Computed values

| compound | system | functional | Bader charge of the V atom in charge state +1 [e] | Bader charge of the V atom in charge state 0 [e] |
|---|---|---|---|---|
| tetragonal PTO | vanadium incorporated on the titanium sublattice | r2SCAN | 2.32 | 2.14 |